First-principles data

1. Ca3MgN (Pm-3m): r2SCAN+D3(BJ) heat of formation -0.5 eV/atom
2. Mg2CdZnO4 (P-4m2): MACE-MPA-0 (machine-learned potential) heat of formation -2.0 eV/atom
3. Ti2ZnN MAX phase: MACE-MPA-0 (machine-learned potential) heat of formation -1.1 eV/atom
4. HfSi5Mo2Ru4 (I4/mmm): PET-OMAD-S (machine-learned potential) heat of formation -0.6 eV/atom
5. LaAsO4 (I41/amd): r²SCAN heat of formation -2.6 eV/atom [measured: LaAsO4 (P21/c): formation enthalpy -1556.9 kJ/mol (298 K)]
6. Ni2Sn (Fd-3m): HSE heat of formation 0.0 eV/atom
7. Ti3In (I4/mmm): vdW-DF (remark: doubtful: it includes the strain energy of another functional's geometry) heat of formation -0.1 eV/atom
8. YZrZnCd (I4/mmm): r2SCAN+SOC heat of formation -0.3 eV/atom
9. Rb4TeSe (P4/mmm): GGA-PBEsol heat of formation -1.0 eV/atom
10. MgZr2N (R3m): HSE (remark: doubtful: it includes the strain energy of another functional's geometry) heat of formation -0.9 eV/atom
11. CaMg2Bi2 (P-3m1): PET-OMAD-S (machine-learned potential) heat of formation -0.6 eV/atom
12. BaPd2P2 (I4/mmm): GGA-PBEsol heat of formation -0.8 eV/atom
13. Ba2NiAgN (P4/mmm): WC heat of formation -0.5 eV/atom
14. Ag2CdGeTe4 (I-42m): PET-OMAD-S+D3(BJ) (machine-learned potential) heat of formation 0.0 eV/atom
15. Cs2Li2Cd2Te3Se (C2): r2SCAN+D3(BJ)-ATM heat of formation -1.1 eV/atom
16. YZrCu2Ga2 (P-6m2): DFT-LDA heat of formation -0.6 eV/atom
17. TaNb2Os3Rh6 (C2/m): HSE heat of formation -0.5 eV/atom
18. TiAuIn (F-43m): DFT-LDA heat of formation -0.4 eV/atom
19. Ba8Ge2AsP (I4/mmm): PET-MAD-S 1.6 (machine-learned potential) heat of formation -0.9 eV/atom
20. ZrPb2S5Se (P3m1): HSE06+D3(BJ) heat of formation -0.7 eV/atom
21. Lu4Se3O4 (Amm2): OFR2 heat of formation -2.9 eV/atom
22. Cs2CdGeCl6 (Fm-3m): r²SCAN heat of formation -1.6 eV/atom
23. P4Se3 (Pnma): r2SCAN+D3(BJ) heat of formation 0.0 eV/atom
24. CaHfIrAl (F-43m): GGA-PBEsol heat of formation -0.5 eV/atom